(111) surface of silicon with every outermost atom terminated by a single hydrogen atom, etch step (*Si)3SiBr + HF(g) → (*Si)2SiBrF + *SiH (HF breaking the Si-Si back bond), 1.15 nm² surface cell
functional: transition-state theory on rev-vdW-DF2//r2SCAN+rVV10
remark: r2SCAN+rVV10 missed its lab check on barriers; other bonds change too
log10 of the rate of crossing the barrier in s⁻¹ (from the gas at 1 Torr, per free site, 25 °C): -24.8
log10 of the rate of crossing the barrier in s⁻¹ (from the gas at 1 Torr, per free site, 250 °C): -13.0
log10 of the rate of crossing the barrier in s⁻¹ (from the gas at 1 Torr, per free site, 600 °C): -6.6
log10 of the rate constant of crossing the barrier in s⁻¹ (from the adsorbed state, 25 °C): -18.9
log10 of the rate constant of crossing the barrier in s⁻¹ (from the adsorbed state, 250 °C): -5.9

α-quartz SiO2(0001) with 9.7 geminal silanols per nm², etch step (*O)2SiF2 + HCOOH(g) → (*O)SiF2(OCHO) + *OH (HCOOH breaking the Si-O back bond), 1.44 nm² cell
functional: transition-state theory on HSE06-D3(BJ)//r2SCAN+rVV10
remark: r2SCAN+rVV10 missed its lab check on barriers
log10 of the rate of crossing the barrier in s⁻¹ (from the gas at 1 Torr, per free site, 25 °C): -21.6
log10 of the rate of crossing the barrier in s⁻¹ (from the gas at 1 Torr, per free site, 250 °C): -12.6
log10 of the rate of crossing the barrier in s⁻¹ (from the gas at 1 Torr, per free site, 600 °C): -7.7
log10 of the rate constant of crossing the barrier in s⁻¹ (from the adsorbed state, 25 °C): -20.9
log10 of the rate constant of crossing the barrier in s⁻¹ (from the adsorbed state, 250 °C): -7.1
log10 of the rate constant of crossing the barrier in s⁻¹ (from the adsorbed state, 600 °C): 0.2

clean Si(001)-(2×1) with one top-layer Ge neighbour that is not bonded to the reaction site, at the nearest like site, reaction SiH2Cl2(g) → SiHCl2* + H* (dissociative adsorption) at the two atoms of one dimer (bare Si and bare Si), 2.36 nm² surface cell
functional: transition-state theory on RPBE//r2SCAN+rVV10
remark: r2SCAN+rVV10 missed its lab check on barriers
log10 of the rate of crossing the barrier in s⁻¹ (from the gas at 1 Torr, per free site, 400 °C): -2.0
log10 of the rate of crossing the barrier in s⁻¹ (from the gas at 1 Torr, per free site, 600 °C): -1.2
log10 of the rate of crossing the barrier in s⁻¹ (from the gas at 1 Torr, per free site, 800 °C): -0.7
log10 of the rate of crossing the barrier in s⁻¹ (from the gas at 1 Torr, per free site, 1000 °C): -0.3

H-passivated Ge(110), reaction SiH2Cl2(g) + H* → SiH2Cl* + HCl(g) (exchange with a surface group; the two bonds swap partners) at a surface Ge atom, 1.36 nm² surface cell
functional: transition-state theory on r2SCAN+rVV10
remark: not checked against measurements
log10 of the rate of crossing the barrier in s⁻¹ (from the gas at 1 Torr, per free site, 300 °C): -14.6
log10 of the rate of crossing the barrier in s⁻¹ (from the gas at 1 Torr, per free site, 400 °C): -12.1
log10 of the rate of crossing the barrier in s⁻¹ (from the gas at 1 Torr, per free site, 500 °C): -10.2
log10 of the rate constant of crossing the barrier in s⁻¹ (from the adsorbed state, 300 °C): -5.8
log10 of the rate constant of crossing the barrier in s⁻¹ (from the adsorbed state, 400 °C): -3.0
log10 of the rate constant of crossing the barrier in s⁻¹ (from the adsorbed state, 500 °C): -1.0